Ta in Im3̄m, Sc impurity
functional: RPBE on r2SCAN geometries
remark: the same calculation in r2SCAN missed its lab check on differences between solutes
equilibrium activation enthalpy of vacancy-assisted diffusion, with its most stable site as the zero of energy: 3.16 eV

Ag in Fm-3m, dissolved Ti
functional: RPBE on r2SCAN geometries
remark: the same calculation in r2SCAN missed its lab check on differences between solutes
equilibrium activation enthalpy of vacancy-assisted diffusion, with its most stable site as the zero of energy: 1.40 eV

Rh in Fm3̄m, Os impurity
functional: r2SCAN
remark: this method missed its lab check on differences between solutes
equilibrium activation enthalpy of vacancy-assisted diffusion, with its most stable site as the zero of energy: 4.41 eV

Nb in Im3̄m, Na impurity
functional: r2SCAN
remark: this method missed its lab check on differences between solutes
equilibrium activation enthalpy of vacancy-assisted diffusion, with its most stable site as the zero of energy: 2.95 eV